First-principles data

CoSm₂BaO₅ in Immm by r2SCAN+U → shear modulus 64 GPa, Young's modulus 165 GPa